crystal  symmetry  case  method  result
intermetallic MgHfCu<sub>4</sub>  No. 216  -  DFT (r2SCAN)  total magnetic moment per atom 0.00 μB per atom
AgCd2GaS4  I-42m  -  hybrid DFT (HSE06)  total magnetic moment per atom 0.00 μB per atom
intermetallic Li<sub>2</sub>AuSn  No. 216  (331) surface plane  DFT (r2SCAN)  surface energy σ 0.74 J m-2
TaPd6In  P4/mmm  -  DFT (r2SCAN)  formation enthalpy -0.54 eV atom⁻¹
Ba7Ti6O19  C2/m  -  hybrid DFT (HSE06)  computed band-gap energy 3.73 eV
Sr3B6O11F2  P21  -  DFT (r2SCAN)  self-trapped hole level depth 2.71 eV; hole self-trapping energy 1.102 eV
bismuth tantalum oxide (Bi<sub>4</sub>Ta<sub>2</sub>O<sub>11</sub>)  No. 2  -  derived from HSE06, and from the study of self-trapping (r²SCAN, with the carrier's self-interaction removed), with any spin-orbit correction  computed conduction band minimum relative to the small hole polaron level, with any spin-orbit correction to E<sub>g</sub> 2.38 eV
magnesium cadmium zinc telluride (Mg<sub>24</sub>CdZn<sub>7</sub>Te<sub>32</sub>)  No. 215  -  HSEsol  computed band-gap energy 2.71 eV
manganese platinum zinc germanide (Mn<sub>4</sub>Pt<sub>10</sub>ZnGe)  No. 10  (014) surface plane  DFT (r2SCAN)  work function Φ 5.01 eV
molybdenum osmium boride (Mo<sub>2</sub>OsB<sub>2</sub>)  No. 58  -  DFT (r2SCAN)  shear modulus 169 GPa; elastic modulus 435 GPa
GeIrSe  P21  -  hybrid DFT (HSE06)  computed lowest direct bandgap 1.52 eV; computed E<sub>gap</sub> with SO coupling 1.26 eV
B<sub>16</sub>TeSe<sub>15</sub>  No. 8  -  r²SCAN+D4  total magnetic moment per atom 0.00 μB per atom
intermetallic HfTiTc  No. 74  -  DFT (r2SCAN)  formation enthalpy -0.38 eV atom⁻¹
intermetallic Mg<sub>4</sub>AgIn<sub>7</sub>  No. 12  -  r²SCAN+rVV10  equilibrium crystal shape (ECS) elongation 1.02; degree of flatness of the equilibrium particle shape 1.05; weighted surface energy of the Wulff shape 0.62 J m-2; E<sub>f</sub> of a 5 nm nanoparticle 0.040 eV atom⁻¹; Wulff shape sphericity Ψ 0.92
magnesium copper arsenide (MgCuAs)  No. 62  -  r²SCAN+rVV10  bulk elastic modulus 90 GPa
Pd12Au3Sb  Im-3m  -  DFT (r2SCAN)  bulk elastic modulus 175 GPa